(100)-oriented tetragonal ScRhCuSi₂ surface (I4̄m2, no. 119), slab thickness = 3.8 Å by SOGGA (remark: doubtful: it includes the strain energy of another functional's geometry) → γ_surf 1.9 J/m^2
MgSnSi₂O₆, 2D sheet by revTPSS → theoretical widest gap in the density of states around E_F 3.813 eV, theoretical HOMO-LUMO energy gap ΔE_HL 3.813 eV
Mg5RhAg (P4/mmm), neutral Ag interstitial, 28-atom cell by rSCAN → mean density of states in a window of roughly ±0.4 eV centred on E_F 0.386 states/eV per atom
tetragonal Al (I4/mmm, no. 139), substitutional Sb, site fraction 1/36 by r2SCAN meta-GGA → ΔE_sub 1.3 eV
tetragonal Hf₂Cu₂Ga (P4/mbm, no. 127), neutral interstitial Cu, 30-atom supercell, referenced to the pure elements by PET-OMat-S (machine-learned potential) → E_f 0.5 eV
tetragonal Fe₄Al₃Ge (P4/mmm, no. 123), Pb-on-Al substitution (site 2 of 2), site fraction 1/12 by PBEsol+DMFT → largest lasting magnetic moment of any d shell in the paramagnetic regime 0.523 μ_B, maximum equal-time d-shell moment 1.719 μ_B
(112̄0)-oriented rhombohedral Co₃AgCu₃ surface (R3m, no. 160), slab thickness = 5.1 Å by DFT (PBEsol) → theoretical E_g 0.0 eV
Sr2Au4AgSn3 (P-4m2), neutral Sr-on-Sn antisite (5-fold site), 30-atom cell by r2SCAN+SOC → mean density of states in a window of roughly ±0.4 eV centred on E_F 0.346 states/eV per atom